Computed values

MgGaBiTe (space group Pmm2) by r2SCAN+rVV10 → heat of formation -0.48 eV per atom
GdN$_4$W$_2$ (space group Pc, no. 7) by r2SCAN → heat of formation -1.00 eV per atom
GaNaO$_2$ (space group I$\bar{4}$2d, no. 122) by r2SCAN → heat of formation -2.05 eV per atom
Ba$_2$F$_6$Mg (space group P$\bar{3}$m1, no. 164) by r2SCAN0 → heat of formation -4.16 eV per atom
BaTh2P2 (space group I4/mmm) by r2SCAN → heat of formation -1.26 eV per atom
CrIr$_2$Re$_2$ (space group P6$_3$/mmc, no. 194) by r2SCAN → heat of formation -0.15 eV per atom
CaSc2Te4 (space group R-3m) by PBE → heat of formation -1.30 eV per atom
AsKSe$_3$Th$_2$ (space group Cc, no. 9) by r2SCAN → heat of formation -1.74 eV per atom